Crystal  Space group  Case  Functional  Result
O3 Sr1 Ti1  P4/mmm, no. 123  Cl_O center (site 2 of 2), +1.5% biaxial strain in the (001) plane, 1/18 doping  PBEsol  lattice parameter a 3.954 angstrom; c 4.019 angstrom; doped-site bond distance d_avg, averaged over the 2 nearest neighbours 2.350 angstrom; relative change in volume per atom 4.250 %
Ga1 In1 O3  P63/mmc, no. 194  Ge_Ga center, 1-in-6 replacement  PBE  lattice parameter a 3.388 angstrom; c 12.21 angstrom; doped-site bond distance d_avg, averaged over the 5 nearest neighbours 1.900 angstrom; relative change in volume per atom 1.095 %
Ni2GeSi  Pmc21  -  PBEsol  lattice parameter a 3.376 angstrom; b-axis length 5.646 angstrom; c 5.226 angstrom; calculated density 7.272 g/cm^3; average distance from each atom to its closest neighbor 2.291 angstrom; minimum atomic pair distance r_min 2.266 angstrom
LuCoMnSi2  I-4m2  Y substituting for Lu, 1 in 5  PBE  lattice parameter a 3.873 angstrom; c 9.903 angstrom; doped-site bond distance d_avg, averaged over the 16 nearest neighbours 3.076 angstrom; relative change in volume per atom 0.646 %
SnGe7Si2  R3m  -  PBEsol  lattice parameter a 4.035 angstrom; c 49.57 angstrom
vacancy-ordered double perovskite Cs2WCl6  Fm-3m  O substituting for Cl, 1 in 24  PBEsol  lattice parameter a 10.14 angstrom; average distance from the dopant site to its nearest neighbor 1.724 angstrom; relative change in volume per atom 0.034 %
Hf1 Ru2 Sb2 Zr1  R3m, no. 160  -  PBEsol  lattice parameter a 4.425 angstrom; c 21.69 angstrom; calculated density 9.687 g/cm^3; average distance from each atom to its closest neighbor 2.703 angstrom; minimum atomic pair distance r_min 2.696 angstrom
Ga4 In1  P4/nbm, no. 125  -  PBEsol  lattice parameter a 5.678 angstrom; c 6.298 angstrom; calculated density 6.439 g/cm^3; average distance from each atom to its closest neighbor 2.707 angstrom; minimum atomic pair distance r_min 2.662 angstrom